With PBE, we obtain for a Rh2O3(II)-type aluminium oxide(100) slab (10.6 Å film) a surface energy γ of 1.3 J/m^2. Experimentally, Al2O3 (phase not stated) has a mean surface energy of 0.9 J/m². With WC, we obtain for the (10-10) surface of titanium monoaluminide (TiAl) (P-3m1) (10.2 Å film) a DOS within ~0.2 eV of EF of 1.009 states/eV per atom. With PBE+D3, we obtain for a P atom occupying a Ge lattice site (site 2 of 3) in C3Ge3Si5Sn (Cm) (8.33% P) a DOS within ~0.4 eV of EF of 0.138 states/eV per atom. Calculations on an ordered In0.75Ga0.25N(11-20) slab (R3m) (6.9 Å film) with PBEsol yield an IP of 5.4 eV. Calculations on a neutral vacancy on the S sublattice in insoluble anhydrite (anhydrous calcium sulfate) (36-atom cell) with PBEsol yield a total magnetic moment per cell of 6.001 μB and a highest spin moment of any atom of 1.238 μB. Calculations on a (010) surface slab of lanthanum yttriate (LaYO3) (about 8 Å thick (on the ordered crystal's own axes), with Sc for the outermost La) with LDA yield a computed band gap of 2.8 eV. Calculations on the (11-20) surface of Sn2GeSeTe2 (P3m1) (8.7 Å film) with PBE yield an electron affinity of 4.0 eV. With PBEsol, we obtain for an As3BIn2(11-20) slab (P3m1) (4.1 Å film) (remark: doubtful: it includes the strain energy of another functional's geometry) a surface energy γ of 0.2 J/m^2. Calculations on a B11 CuTi(110) slab (6.6 Å film) with EAM (force field) yield a surface energy γ of 1.5 J/m^2. Calculations on a neutral Cl vacancy (2-fold site) in HfCl4 (P-1) (30-atom cell) with HSE06@PBE yield a computed largest spacing between adjacent energy levels near the Fermi level of 3.122 eV, a computed energy gap between occupied and unoccupied states of 1.878 eV, a total magnetic moment per cell of 1 μB and a highest spin moment of any atom of 0.252 μB. Calculations on GeNi4O8Si (F-43m) with PBE yield a ρ_calc of 5.542 g/cc, an average nearest-neighbour interatomic distance of 1.830 Å, a cell length a of 8.220 Å, an average distance d_avg from Si to the 4 nearest atoms of 1.678 Å and an average distance d_avg from Ge to the 4 nearest atoms of 1.804 Å. With PBEsol, we obtain for an orthorhombic indium(II) sulfide(001) slab (Pnnm) (7.9 Å film) a surface energy γ of 0.4 J/m^2.